First-principles data

According to r²SCAN+rVV10, AgCuPt2Sr5Sb4Cl2 in R3m has a Wulff-averaged surface energy of 0.40 J/m^2, an area fraction of the dominant facet family in the Wulff shape of 70 %, a flatness of the Wulff construction of 4.21, a crystal elongation from the Wulff construction of 1, an equilibrium crystal shape (ECS) sphericity Ψ of 0.65 and a formation energy of a 5 nm nanoparticle of -1.196 eV/atom.
At the r2SCAN meta-GGA level, V16SnS24 in P-1 shows a largest local moment of 1.86 Bohr magnetons and a saturation magnetic polarisation Js of 0.00 T.